Q: What does r2SCAN give for Al on Ru's site in a stack of amorphous HfO2 between Ru(0001) electrodes (in the electrode's outer plane at interface 1, at a site bonded to 1 Hf + 9 Ru, 10.5×10¹³ per cm²) (remark: one site in one model)?
A: The nearest-neighbor distance of the Al atom, to Ru is 2.51 angstrom and the Bader effective charge of the Al atom (negative = electrons gained) is 1.45 e.